formula; symmetry; case; method; result
Na2CoGaO4; C2/m; (010) surface plane, slab thickness = 7.3 Å; PBEsol; surface energy 1.57 J/m2
InGa2P3; P3m1; neutral phosphorus vacancy (next to 1 Ga and 3 In), supercell of 24 atoms; PBEsol; "mean outward shift of the defect site's first shell of neighbours -0.203 Å; largest shift of a host atom 0.360 Å"